Simulation summary

crystal; space group; functional; remark; energy of mixing from Zr3NbTi4Si8 and Hf3NbTi4Si8 in the Pmm2 structure [meV/atom]
HfZr2NbTi4Si8; Pmm2; PBE; doubtful: the cell and its end members may not have kept one structure; 0.917